tetragonal SrYGa4 [I-4m2] / MACE-MPA-0 (machine-learned potential) / atomic volume 23.4 Å³/atom
monoclinic Mg2Si3O8 [C2/m] / rigid-ion Morse (force field) / atomic volume 9.6 Å³/atom